DFT results

formula  space group  system  method  result
LiTi₂Al₅  I4/mmm  -  DFT (r2SCAN)  volume per atom 15 Å^3/atom
1T-tantalum carbosulfide  -  -  r²SCAN+rVV10  enthalpy of formation -1.1 eV atom⁻¹
LiPdBi  I4mm  -  r²SCAN+rVV10  magnetic moment 0.0 μ_B/atom
KBi  P212121  temperature: 300  r²SCAN+rVV10  r2SCAN-BTE phonon thermal conductivity at 300 K, maximised over all directions 0.52 W m-1 K-1; directionally averaged lattice thermal conductivity κl at 300 K for a monoisotopic composition (Peierls–Boltzmann equation, r2SCAN) 0.34 W m-1 K-1; average frequency-normalised phonon broadening at 300 K from r2SCAN including dispersion interactions 5.4 %; proportion of κ_lat due to interband phonon tunnelling at 300 K (r2SCAN with vdW interactions) 25 %; four-phonon contribution to the total scattering rate of heat-carrying phonons at 300 K (BTE, r2SCAN) 14 %; r2SCAN BTE mean free path Λ50 at 50% thermal conductivity accumulation at 300 K 7.2 nm
Li₂NiIn  F4̄3m  -  DFT-PBE  volume per atom 15 Å^3/atom
BaZn2Si2  I4/mmm  -  DFT (r2SCAN)  r2SCAN electron-phonon resistivity at 300 K in the lowest-resistivity direction 20.47 μΩ·cm
TiO(SO₄) (titanium(IV) oxysulfate)  Pnma  -  r²SCAN+rVV10  maximum phonon frequency ω_max at the Gamma point (no NAC) 1220 cm⁻¹; frequency of the most intense Raman mode in the 120–400 cm⁻¹ range 282 cm⁻¹; Raman scattering efficiency of the strongest peak in the 120–400 cm⁻¹ range 763.5 10⁻⁹ per cm and steradian; Raman efficiency summed over all non-longitudinal modes between 120 and 400 cm⁻¹ 1435.8 10⁻⁹ per cm and steradian; Raman area ratio A_peak/A_total (strongest peak within 120–400 cm⁻¹ over full spectrum) 13 %
ordered Mg₀.₈Hg₀.₂O  R3̄m  temperature: 300  Boltzmann equation in r²SCAN  isotropic average of the lattice thermal conductivity tensor at 300 K (Boltzmann transport, r2SCAN meta-GGA) 16.09 W m-1 K-1; lowest directional κL at 300 K (r2SCAN) 6.76 W m-1 K-1; κph anisotropy (most conductive over least conductive direction) at T = 300 K in r2SCAN 3.1; mode-averaged phonon linewidth normalized by frequency at 300 K with the r2SCAN meta-GGA 1.1 %; relative coherence contribution to the lattice thermal conductivity at 300 K (BTE, r2SCAN) 3 %